Computed values

Crystal; Space group; Functional; Remark; Result
HfPtCu4; F-43m; PET-OMat-S (machine-learned potential); -; K_0 162 GPa
V3SnN; Pm-3m, No. 221; vdW-DF3-opt2; without LO-TO splitting; highest-frequency Γ mode without LO–TO splitting 626 cm^-1